Computed values

* InBr3 (indium(III) bromide) [C2/m], at 300 K: r2SCAN+rVV10 cubic force at classical thermal amplitudes (% of harmonic) 20, four-phonon share of heat-carrying phonon scattering in per cent 11, coherence contribution to lattice thermal conductivity in percent 7
* α-lanthanum scandium borate, at 300 K: r2SCAN cubic force at classical thermal amplitudes (% of harmonic) 13, four-phonon share of heat-carrying phonon scattering in per cent 20, coherence contribution to lattice thermal conductivity in percent 23
* MgB2O4 (magnesium metaborate) [C2/c], at 300 K: r2SCAN cubic force at classical thermal amplitudes (% of harmonic) 10, four-phonon share of heat-carrying phonon scattering in per cent 6, coherence contribution to lattice thermal conductivity in percent 2
* Pd-Al compound Pd5Al3 [Pbam], at 600 K: r2SCAN cubic force at classical thermal amplitudes (% of harmonic) 27, four-phonon share of heat-carrying phonon scattering in per cent 18, coherence contribution to lattice thermal conductivity in percent 22
* SrTa2O6 (strontium metatantalate) [P4/mmm], at 300 K: r2SCAN cubic force at classical thermal amplitudes (% of harmonic) 13, four-phonon share of heat-carrying phonon scattering in per cent 13, coherence contribution to lattice thermal conductivity in percent 8
* potassium lutetium antimonide (K3LuSb2) [Ibam], at 300 K: r2SCAN+rVV10 cubic force at classical thermal amplitudes (% of harmonic) 23, four-phonon share of heat-carrying phonon scattering in per cent 11, coherence contribution to lattice thermal conductivity in percent 15
* LaRhTeO6 [P-31c], at 600 K: r2SCAN cubic force at classical thermal amplitudes (% of harmonic) 19, four-phonon share of heat-carrying phonon scattering in per cent 7, coherence contribution to lattice thermal conductivity in percent 11
* RbPSeS2 [Immm], at 300 K: r2SCAN+rVV10 cubic force at classical thermal amplitudes (% of harmonic) 19, four-phonon share of heat-carrying phonon scattering in per cent 29, coherence contribution to lattice thermal conductivity in percent 17
* HfSnS4 [P2/m], at 300 K: r2SCAN+rVV10 cubic force at classical thermal amplitudes (% of harmonic) 17, four-phonon share of heat-carrying phonon scattering in per cent 13, coherence contribution to lattice thermal conductivity in percent 3
* BaZnBe2(BO3)2F2 [P-3], at 300 K: r2SCAN cubic force at classical thermal amplitudes (% of harmonic) 13, four-phonon share of heat-carrying phonon scattering in per cent 6, coherence contribution to lattice thermal conductivity in percent 7
* AlSiAsSe [P3m1], at 600 K: r2SCAN+rVV10 cubic force at classical thermal amplitudes (% of harmonic) 23, four-phonon share of heat-carrying phonon scattering in per cent 17, coherence contribution to lattice thermal conductivity in percent 0.00
* fergusonite neodymium niobate, at 600 K: r2SCAN cubic force at classical thermal amplitudes (% of harmonic) 20, four-phonon share of heat-carrying phonon scattering in per cent 23, coherence contribution to lattice thermal conductivity in percent 29